When an O atom (bonded to C; O-C 1.15 Å; one of 2 alike) of intact adsorbed Mo(CO)6 on pristine (001) facet of C54-type TiSi2 (adsorbed at a surface density of 0.64 × 10¹⁴ per cm²) is calculated with PBEsol ΔSCF on r2SCAN+rVV10 geometries (remark: not checked against measurements; the thin slab distorts; the surface is metastable, as it has a lower form; at best metastable, as a reacted form is lower; a charge-transfer final state, so the main line may lie higher), the core-level O 1s binding-energy shift (relative to O bonded to C in gaseous hexacarbonylmolybdenum, after adding the adsorbate-free surface's work function) is -3.21 eV. When an O atom (bonded to 3 Al at 1.78 to 1.92 Å; 2.5 Å from the defect's centre; 3.7 Å into the amorphous Al2O3 from the electrode's outer plane) at an O vacancy (1.4 Å outside the electrode's outer plane) in a stack of metal-insulator-metal stack (amorphous Al2O3, W(110) electrodes, O excess of 6.2 atoms/nm²) is calculated with r2SCAN ΔSCF (remark: atoms' shifts narrowly missed their lab check; one small model of the interface; the stack has a lower, rebuilt form), the core-level O 1s binding-energy shift (relative to the same atom without the defect) is -0.21 eV. We ran HSE06 ΔSCF on r2SCAN geometries on a complex of substitutional Si on the Ge site and substitutional Y on the Ge site in alpha-quartz GeO2 [P3121, No. 152] (charge -1, atom: O with 1 Si at 1.58 Å and 1 Y at 2.10 Å, 1.6 Å from the defect) (remark: such values missed their lab check) and found that its core-level O 1s binding-energy shift (relative to the perfect crystal) is -2.24 eV. When an O atom (bonded to 1 Si at 1.63 Å and 1 Hf at 1.96 Å with an angle of 128°; 4.2 Å from the defect's centre; 2.0 Å into the amorphous SiO2 from the SiO2/HfO2 interface nearest the channel's upper face) at a Si dangling bond (backed by two Si and one Ge) with added Cl (charge 0; 0.5 Å into the amorphous SiO2 from the Si0.75Ge0.25/SiO2 interface at the channel's upper face) in a stack of HfO2/SiO2 gate stack on Si0.75Ge0.25(001) biaxially strained to Si is calculated with r2SCAN ΔSCF on HSE06 geometries (remark: atoms' shifts narrowly missed their lab check; one small model of the interface; the alloy is an ordered stand-in; without the defect, a final state kept from drawing electrons into an empty level; a final state kept from drawing electrons into an empty level), the core-level O 1s binding-energy shift (relative to the same atom without the defect) is -0.10 eV. We ran PBEsol ΔSCF on r2SCAN geometries on an O atom (bonded to 4 Hf at 2.09 to 2.49 Å; 3.9 Å from the defect's centre; 4.2 Å into the amorphous HfO2 from the electrode's outer plane) at interstitial O (1.2 Å outside the electrode's outer plane) in a stack of amorphous HfO2 between Ti3AlC(001) electrodes (remark: atoms' shifts narrowly missed their lab check; one small model of the interface; includes a wider rearrangement of the stack; the stack's own moments are left out; the shift's zero is unsure by a few tenths of an eV) and found that its core-level O 1s binding-energy shift (relative to the mean line 3 to 5.5 Å from the metal in the amorphous HfO2 without the defect) is 0.13 eV, its initial-state part of the O 1s shift (relative to the mean line 3 to 5.5 Å from the metal in the amorphous HfO2 without the defect) is 0.13 eV and its final-state (screening) part of the O 1s shift (relative to the mean line 3 to 5.5 Å from the metal in the amorphous HfO2 without the defect) is 0.00 eV. When an O atom (in H2O2Zr; bonded to H and Zr, and to Hf of the surface) of the adsorbed product of the step O-H* + O-Zr(OH)3* → (O)2Zr(OH)2* + H2O (earlier: ZrCl4 binds at O-H and loses Cl as HCl, then H2O replaces the grafted group's Cl with OH, releasing HCl (three times)) on hydroxylated (-111) surface of monoclinic HfO2 with 2.3 terminal and 2.3 bridging OH groups per nm² (adsorbed at a surface density of 0.76 × 10¹⁴ per cm²) is calculated with r2SCAN ΔSCF on r2SCAN+rVV10 geometries (remark: not checked against measurements; the product may have lower forms), the core-level O 1s binding-energy shift (relative to O bonded to 2 H in gaseous H2O) is -2.71 eV, the initial-state part of the O 1s shift (relative to O bonded to 2 H in gaseous H2O) is 0.59 eV and the final-state (screening) part of the O 1s shift (relative to O bonded to 2 H in gaseous H2O) is -3.30 eV. When the O atom (of those within 4 Å) whose 1s level changes most at interstitial H (charge -1) in amorphous GaZnO_x (Ga/Zn = 1/5) is calculated with r2SCAN ΔSCF (remark: not checked against measurements; a learned potential made the glass; without the cell's charged background, about 0.2 eV higher per unit of positive charge; some sites include a lasting rearrangement of the glass; most sites probably have a lower form), the core-level O 1s binding-energy shift (relative to its element's mean in the defect-free film, mean over 27 sites) is -0.32 eV, the core-level O 1s binding-energy shift (relative to its element's mean in the defect-free film, lowest of 27 sites) is -1.03 eV, the core-level O 1s binding-energy shift (relative to its element's mean in the defect-free film, highest of 27 sites) is 0.73 eV, the core-level O 1s binding-energy shift (relative to its element's mean in the defect-free film, mean over the 7 sites where it's bonded to 1 Ga and 3 Zn) is 0.12 eV, the core-level O 1s binding-energy shift (relative to its element's mean in the defect-free film, mean over the 6 sites where it's bonded to 3 Zn) is -0.78 eV and the core-level O 1s binding-energy shift (relative to its element's mean in the defect-free film, mean over the 9 sites where it's bonded to 4 Zn) is -0.46 eV. When an O atom (bonded to 1 H at 0.96 Å, 1 Ga at 2.05 Å and 1 In at 2.07 Å; bonded to the added H; 0.9 Å into the amorphous InGaZnO4 from the interface) at interstitial H (charge +1; 0.6 Å into the amorphous InGaZnO4 from the interface) in a stack of atomistic model 2 of the all-amorphous SiO2-on-InGaZnO4 stack is calculated with HSE06 ΔSCF (remark: atoms' shifts narrowly missed their lab check; one small model of the interface; atoms move off their sites), the core-level O 1s binding-energy shift (relative to the mean line inside the amorphous InGaZnO4 without the defect) is 1.79 eV.